Al vacancy near the pseudomorphic Al0.25Ga0.75N/GaN(0001) interface, Ga-polar (0001) GaN/Al0.25Ga0.75N interface 1, 4.2 Å into the Al0.25Ga0.75N, site with 4 N bonds | TASK (remark: one site in one model; a broken-symmetry spin state; the same calculation in HSE06 missed its lab check) | effective correlation energy U (charge 0) 0.87 eV
bare MgO(100) surface, ordered monolayer of the thiol C8H18S (R-SH → RS* + H*, R = octyl, H* on a surface anion), grafting density 4.55 molecules/nm², 2 per simulation cell | rev-vdW-DF2 (remark: protons moved, so the layer isn't quite the equation's product) | number of gauche bonds in the tails 0 per cell | mean number of bonds to the surface 1 per molecule | mean bond length from the molecule's S to the surface's Mg 2.69 Å
Ru(0001), with a quarter layer of O in hcp hollows (2×2), Hf atom (bonded to 4 N, and to O of the surface) of intact adsorbed Hf(NEtMe)4, coverage 0.57 per nm² | RPBE ΔSCF on r2SCAN+rVV10 geometries (remark: not checked against measurements; less sure for a transition metal in a compound) | core-level Hf 4f7/2 binding-energy shift (relative to Hf bonded to 4 N in gaseous Hf(NEtMe)4, after adding the adsorbate-free surface's work function) 0.62 eV
beta-gallia [C2/m], (Sn_Ga + V_O) complex, 4 O around the Ga site (mean 1.84 Å) and 3 Ga around the O site (mean 1.91 Å), M = 1 μ_B for charge +2, 0 μ_B for charge +1, charge +2 in its metastable form | hybrid DFT (HSE06) (remark: one charge is never the lowest (negative U); the pair isn't bound at some charges) | mass-weighted displacement ΔQ between the charge states (+2/+1) 3.21 amu^½ Å | largest displacement of an atom between the charge states (+2/+1) 0.22 Å
reaction dmap* → CH3N(CH3)CH2C(CH3)O* + H* on Ni-terminated δ-Ni2Si(100) (axes b < a < c) precovered with 15.3 Si per nm², 1.05 nm² cell, dmap: 1-dimethylamino-2-propoxide | harmonic transition-state theory on RPBE//rev-vdW-DF2 (remark: the surface itself rearranges; a structure isn't fully relaxed) | log10 of the backward rate constant in s⁻¹ (300 °C, per site at unit coverages) 0.1
LaCl3(10-10), reaction La(C2H5)2* + Cl* → La vacancy + LaCl(C2H5)2(g) at a top La atom (originally bonded to 8 Cl), periodic surface cell, 1.96 nm² in area | RPBE//r2SCAN+rVV10 (remark: not checked against measurements) | desorption energy of the etch product 1.48 eV
a-In-Zn-O (cation ratio In:Zn = 5:1), O atom (bonded to 3 In and 1 Zn; 3.41 Å from the defect) at interstitial H (charge -1; as a hydroxyl; nearest metals Zn at 2.2 Å, In at 2.3 Å, In at 2.6 Å, In at 2.8 Å and In at 3.4 Å) | HSE06 on r2SCAN geometries (remark: such values missed their lab check; a learned potential made the glass; it may ionize in a larger cell; metals trap two of the electrons, and in HSE06 such forms are almost never as stable as charge +1) | quadrupole coupling C_Q of ¹⁷O 2.49 MHz
the aqueous cleavage of the Si-N bond of Si(NH2)(OH)2-NH2 (a cluster model of silicon nitride) by OH⁻ with N(CH3)4⁺, 3 further explicit waters, etchant at 1 mol/L, its parts already together, associative path | PBE0-D3(BJ)/SMD//B3LYP-D4 (remark: this method missed its lab check; in ωB97M-V/SMD it lies below a neighboring minimum, so is no barrier from that side) | Gibbs energy of the third transition state relative to the separated reactants (Si-N breaks and H transfer, 25 °C) 9.3 kJ/mol